Simulation summary

Task: estimate the EV93 result for triclinic Mo2VS4 (P-1, No. 2).
Answer: mean density of states in a window of roughly ±0.4 eV centred on E_F 0.463 states/eV per atom and maximum spin magnetic moment on a single atom 1.783 Bohr magnetons

Task: estimate the DFT-HSE06 result for a Ga dopant on a Ge site (GaGe) in hexagonal Ir2Ti3Ge3 (P-62m, No. 189) (1 in 9).
Answer: mean density of states in a window of roughly ±0.4 eV centred on E_F 0.472 states/eV per atom

Q: What does SevenNet-0+D3(BJ) (machine-learned potential) give for Li2HfBr6 (P-31m)?
A: The frequency of the lowest Γ-point optical mode (negative values denote imaginary frequencies) is 57.85 cm⁻¹.

Q: What does DFT-PBEsol give for V6Mo (C2/m)?
A: The volume is 13.3 Å3/atom.

Q: What does HSE06+D3 give for a sheet of HfSSe (Cm) (2 layers) (remark: doubtful)?
A: The electron affinity is 4.93 eV.

Task: estimate the r2SCAN+D3(BJ) result for orthorhombic CuPSe (Pnma, No. 62).
Answer: mean density of states in a window of roughly ±0.4 eV centred on E_F 0.188 states/eV per atom

Task: estimate the DFT (LDA) result for the (10-10) surface of Ag5Cu4 (P31m) (12.4 Å film) (remark: doubtful: it includes the strain energy of another functional's geometry).
Answer: surface energy per unit area 1.39 J/m2

Q: What does r2SCAN+rVV10 give for rhombohedral CuCo (R-3m, No. 166) (remark: doubtful: it includes the strain energy of another functional's geometry)?
A: The enthalpy of formation is 0.03 eV per atom.

Task: estimate the DFT-PBEsol result for Hf substituting for Sr (14-fold site) in Sr3Pd (Cmcm) (1 in 18).
Answer: energy of substitution 1.88 eV

Q: What does DFT-PBEsol give for trigonal ordered Sr0.5Ca0.5CuAs(11-20) (P-3m1, No. 164) (6.3 Å film)?
A: The IP is 3.92 eV.

Q: What does r2SCAN+D3(BJ) give for a 2D form of monoclinic ordered Hf0.6Zr0.4Se2 (C2/m, No. 12) (2 layers)?
A: The electron affinity is 5.10 eV.

Q: What does DFT-HSE06 give for monoclinic GaLa2Ag3O6 (C2/m, No. 12) (remark: doubtful: the cell and its end members may not have kept one structure)?
A: The ΔH_mix relative to AgGaO2 (R-3m) and AgLaO2 (R-3m) is 100.2 meV per atom.